Within DFT-HSE06, Ru6PtNi2 (space group P-3m1) is found to have a volume per atom of 13 Å3/atom.
C10Br8N2 (space group P21/c, No. 14) (at a pressure of 1 GPa) was studied in r²SCAN+D3(BJ), where its effective mass of electrons equals 2.06 m_0.
Within DFT-r2SCAN, Fe5Ga2Si (space group I4/mmm, No. 139) (biaxial ε∥ = -1.5%, (001) plane) is found to have a magnetization M of 1.1 μB/atom.
CrRh2Pb (space group I4/mmm, No. 139) was studied in DFT-r2SCAN, where its magnetization M equals 0.0 μB/atom.
Within SevenNet-l3i5 (machine-learned potential), Sn2Te2Se (space group Cmc21) is found to have a Voigt–Reuss–Hill shear modulus of 10.41 GPa, a Hill Young's modulus EH of 28.01 GPa, a Hill-averaged Poisson ratio of 0.346, a vL (polycrystal) of 2.690 km s⁻¹, an isotropic aggregate VS of 1.305 km s⁻¹ and a ΘD (elastic) of 138.9 K.
BeP2 (space group P21/c, No. 14) (at a pressure of 2.5 GPa) was studied in DFT-r2SCAN (remark: doubtful), where its effective mass of electrons equals 0.43 m_0.
Within DFT-r2SCAN, ZrTiSn2Se2 (space group P4mm, No. 99) (at a pressure of 3 GPa) is found to have a near-Fermi-level density of states (DOS, window half-width ≈ 0.2 eV) of 0.359 states/eV per atom.
Within DFT-PBEsol, Zn8S5Se2Te (space group P3m1) (+1.5% biaxial strain in the (0001) plane) is found to have a median optical excitation energy of 5.432 eV, a strain energy per atom of 3.560 meV/atom and a mean in-plane stress (negative in compression) of 2.028 GPa.
Within DFT-PBEsol, FePtB2 (space group Amm2, No. 38) (at the lattice parameters of FeCoB2) is found to have a magnetization M of 0.1 μB/atom.
Within WC, Sr2Ca2Bi2Se (space group I4/mmm, No. 139) (at a pressure of 2 GPa) is found to have a calculated bandgap energy of 0.6 eV.
ScCr2AlO6 (space group R3) (+1.6% uniaxial strain along [0001], other dimensions held) was studied in DFT-r2SCAN, where its magnetization M equals 0.6 μB/atom.
Hf2Pt2S3Se5 (space group P3m1, No. 156) ([1-100] axis strained uniaxially by +1%) was studied in r²SCAN+D3(BJ), where its volume per atom equals 22 Å3/atom.
Within PET-OMat-S (machine-learned potential), Mn2MoN (space group R3m, No. 160) is found to have a bulk modulus B0 of 217 GPa.
Within DFT-r2SCAN, BaCa2Al2Ga2 (space group R-3m, No. 166) is found to have a formation enthalpy of -0.4 eV atom⁻¹.
Within DFT-r2SCAN, V2NiAl2B2 (space group Cmmm, No. 65) (biaxial ε∥ = -3%, (001) plane) is found to have a volume per atom of 10 Å3/atom.
Within G0W0+BSE, C2F6S (space group P21/m, No. 11) is found to have an electron–hole binding energy of the lowest direct excitonic state of 3.818 eV, a first bright exciton energy EX of 5.504 eV and an index of refraction at 589 nm (excitons included) of 1.445.
InGa5B2P8 (space group R3m, No. 160) ([0001] axis strained uniaxially by -0.8%) was studied in DFT-PBEsol, where its strain energy per atom equals 0.791 meV/atom and its uniaxial stress (tension positive) equals -1.560 GPa.
Within DFT-PBEsol, Cs2K2HgSb2 (space group R-3m, No. 166) is found to have an elastic stiffness constant C13 of 7.03 GPa, an elastic stiffness constant C33 of 30.70 GPa, an elastic stiffness constant C44 of 1.91 GPa, a Hill-averaged Poisson ratio of 0.340, a vL (polycrystal) of 2.135 km s⁻¹ and an isotropic aggregate VS of 1.052 km s⁻¹.
KNaBeGeCl6 (space group R3, No. 146) ((0001) biaxial strain, ε∥ = +2%, ε⊥ = 0) was studied in DFT-PBEsol, where its strain energy per atom equals 0.859 meV/atom and its mean in-plane stress (negative in compression) equals 0.629 GPa.
Ga2TeS (space group R3m, No. 160) ([1-100] axis strained uniaxially by -1%) was studied in rev-vdW-DF2, where its effective mass of electrons equals 0.18 m_0.
Within DFT-HSE06, Mg2Nb2O7 (space group C2/m, No. 12) is found to have an effective mass of electrons of 1.86 m_0.
Y3Sc3RhPbSi (space group P-6, No. 174) (biaxial ε∥ = -1.2%, (0001) plane) was studied in vdW-DF3-opt2, where its volume per atom equals 23 Å3/atom.
Pt2AuSn4 (space group R-3m, No. 166) was studied in OFR2, where its near-Fermi-level density of states (DOS, window half-width ≈ 0.2 eV) equals 0.319 states/eV per atom.
Within DFT-HSE06, NaMnPO5 (space group P-1, No. 2) (+1.5% [001]/[010] shear strain) is found to have a calculated bandgap energy of 2.4 eV.